LAK on r2SCAN geometries predicts that an O atom (bonded to 2 In and 1 Zn at 1.90 to 2.07 Å) in low-density a-InGaZnO₄ model with ρ = 5.53 g·cm⁻³ (pristine, quenched model 8) (remark: such values missed their lab check; a learned potential made the glass) has a NQCC C_Q for ¹⁷O of 4.82 MHz.